Simulation summary

Pd3Ni5 in Pm, +2.4% biaxial strain in the (001) plane, other dimensions held
functional: PBEsol
DOS near E$_F$ (about ±0.2 eV): 2.045 states/eV per atom
spin polarization ratio near the Fermi energy: -80.39 %
largest local spin magnetic moment μ$_{spin}$: 0.806 μ_B
elastic strain energy: 19.62 meV per atom
average in-plane stress (σ$_{xx}$ + σ$_{yy}$)/2 (tensile > 0): 9.798 GPa

tetragonal GeMoPd in P4/nmm
functional: PW91
DOS near E$_F$ (about ±0.2 eV): 0.664 states/eV per atom

PtReS4 in P2/m, at 1 GPa
functional: r2SCAN+rVV10
DOS near E$_F$ (about ±0.2 eV): 0.508 states/eV per atom

hexagonal FSbSn in P$\bar{6}$m2
functional: PBE+D3(BJ)
DOS near E$_F$ (about ±0.2 eV): 0.447 states/eV per atom